Computed values

At the MS1 level, LuTaSe4 (space group P2/c) (at 0.5 GPa) shows a theoretical smallest valence-to-conduction band gap at the same k-point of 0.700 eV.
According to r²SCANh, Sn2Ge3Se2Te3 (space group Imm2) (+3% uniaxial strain along [001]) has a theoretical smallest valence-to-conduction band gap at the same k-point of 0.473 eV.
At the LC-ωPBE level, Zn4AlGaO7 (space group P63/mmc) (-1.5% biaxial strain in the (0001) plane) shows a theoretical smallest valence-to-conduction band gap at the same k-point of 8.776 eV.
According to HSE06+D3(BJ), Sr3Bi2Se6 (space group R-3m) (-2.4% uniaxial strain along [1-100]) has a theoretical smallest valence-to-conduction band gap at the same k-point of 1.326 eV.